Calculated properties

compound & case & method & smallest distance between an scandium atom and any rhodium atom [Å] & q$_{Bader}$(Sc solute) [e] & increase in normal expansion over the pure, solute-free grain boundary [Å] \\
\hline
Sc at the Σ5 (210)[001] symmetric tilt grain boundary in fcc Rh & substituting for Rh, 6.19 solute atoms per nm² & r2SCAN meta-GGA & 2.82 & 1.65 & 0.28 \\